HSE run on Ga dangling bond (two As and one O neighbours) near the interface of Al2O3 on Ga-terminated GaAs(001), 0.7 Å into the GaAs from interface 1, the upper cation-terminated (001) face of GaAs against Al2O3, Fermi level at the VBM of GaAs, against H2 molecules (remark: one site in one model; not checked against measurements) finished: formation energy from the H-passivated site (charge +1) = -0.28 eV, formation energy from the H-passivated site (charge 0) = 0.87 eV, formation energy from the H-passivated site (charge -1) = 1.98 eV
PBE0-D3(BJ)//ωB97X-D3(BJ) run on gas-phase dissociative electron attachment e⁻ + InMe(OH)2 → In(OH)2 + CH3⁻ (remark: not checked against measurements) finished: thermochemical threshold energy at 0 K = 2.61 eV
r2SCAN+rVV10 run on Li_ad on free-standing ML InSe (remark: a shallow level, mostly set by the cell's size; depends on the cell's size; such values missed their lab check) finished: transition level above valence band (+1/0) = 1.71 eV, transition level below conduction band (+1/0) = 0.36 eV, transition level relative to the vacuum level (+1/0) = -4.56 eV
ωB97M-V//ωB97X-D3(BJ) run on the gas-phase dissociative electron attachment e⁻ + WOS → WS⁻ + O (remark: not checked against measurements; a ground state's spin is unsure; spin-contaminated) finished: thermochemical threshold energy at 0 K = 5.24 eV
HSE run on tetragonal STO (space group I4/mcm), missing Sr atom, charge -1, spin 1/2, about C1 symmetry, nucleus: O with 2 Ti at 1.86 to 1.98 Å and 3 Sr at 2.68 to 2.83 Å, 2.79 Å from the atom with the most spin, mean of 2 alike (remark: this charge is never the stable one; some of the distortion may be the host's own) finished: net p spin on the atom (in its PAW sphere) = 0.019 electrons
RPBE//r2SCAN+rVV10 run on bare Ru(0001) surface, reaction SiMe2(NMe2)2 → SiMe2(NMe2)* + NMe2* (SiMe2(NMe2)2 = bis(dimethylamino)dimethylsilane), 1.01 nm² surface unit cell (remark: not checked against measurements) finished: reaction energy (from the separated reactants to the adsorbed products) = 0.79 eV
transition-state theory on RPBE//r2SCAN+rVV10 run on bare α-quartz SiO2(0001), closed by siloxane bridges, reaction HfCl4 → HfCl3* + Cl* (dissociative adsorption), 1.44 nm² cell (remark: r2SCAN+rVV10 missed its lab check on barriers; a lower path may exist; may be largely strain; the saddle may be that of another motion) finished: log10 of the rate of crossing the barrier in s⁻¹ (from the gas at 1 Torr, per free site, 100 °C) = -62.3, log10 of the rate of crossing the barrier in s⁻¹ (from the gas at 1 Torr, per free site, 200 °C) = -49.1, log10 of the rate of crossing the barrier in s⁻¹ (from the gas at 1 Torr, per free site, 300 °C) = -40.4, log10 of the rate of crossing the barrier in s⁻¹ (from the gas at 1 Torr, per free site, 400 °C) = -34.2
CCSD(T)//ωB97X-D3(BJ) run on the gas-phase ion-pair formation e⁻ + CF3CH2I → CF3CHI⁺ + H⁻ + e⁻, parent molecule: 1,1,1-trifluoro-2-iodoethane (remark: not checked against measurements) finished: thermochemical threshold energy at 0 K = 12.32 eV
PBEsol ΔSCF on r2SCAN+rVV10 geometries run on p(2×2)-O/Ir(111) (0.25 ML, fcc hollow), N atom (in N2; bonded to N) of reacted N2O (split into N2 (on Ir) and O (on Ir)), coverage 0.98 × 10¹⁴ cm⁻² (remark: not checked against measurements; other products may be lower) finished: core-level N 1s binding-energy shift (relative to N bonded to N and O in gaseous N2O, after adding the adsorbate-free surface's work function) = -7.66 eV
RPBE//rev-vdW-DF2 run on surface reaction SiCl2F_ads → SiCl2_ads + F_ads on NiSi(010) terminated by both Ni and Si atoms (axis convention b < a < c) finished: activation barrier from the adsorbed reactant = 0.36 eV
r²SCAN run on underdense amorphous InGaZnO4 of density 4.75 g/cm³, O atom (bonded to 2 In and 1 Ga; 2.57 Å from the defect) at an O vacancy holding one H (charge -1; as H on metal; the missing O was bonded to 2 In and 1 Ga; nearest metals Ga at 1.7 Å, In at 2.6 Å, Ga at 3.2 Å, Zn at 3.3 Å and In at 3.5 Å) (remark: not checked against measurements; a learned potential made the glass; it may ionize in a larger cell; metals trap two of the electrons, and in HSE06 such forms are almost never as stable as charge +1; without the cell's charged background, about 0.2 eV higher per unit of positive charge; with the core hole its sign may differ) finished: initial-state O 1s binding-energy shift (relative to its element's mean in the defect-free film) = -0.61 eV, initial-state O 1s binding-energy shift (relative to the same atom without the defect) = -0.50 eV
HSE run on silicon, Se at a substitutional site, charge +1, spin 1/2, about Td symmetry, nucleus: Si with 4 Si at 2.36 Å, 4.5 Å from the atom with the most spin, mean of 6 alike (remark: the isotropic part lacks core polarization) finished: principal ²⁹Si hyperfine value (smallest in size) = -4.20 MHz, principal ²⁹Si hyperfine value (middle in size) = -4.43 MHz, principal ²⁹Si hyperfine value (largest in size) = -4.47 MHz